Simulation summary

calcium monophosphide (P-62m, No. 189), (11-20)-oriented surface
functional: r²SCAN+rVV10
surface energy σ: 0.95 J/m^2